Within r2SCAN+D3(BJ)-ATM+SOC, a 2D form of ordered Hf0.5Zr0.5STe (Cm, #8) (1 layer thick) is found to have an EA of 4.95 eV.

Within GGA-PBEsol, Hg_Cu (site 2 of 3) in Ag3Cu3P2S8 (P1, #1) (1 in every 6 substituted) (remark: doubtful: the moment doesn't fit the electron count, so bands are partly filled on this k-mesh) is found to have a total magnetization of the cell of 0.876 μ_B and a maximum spin magnetic moment on a single atom of 0.120 μ_B.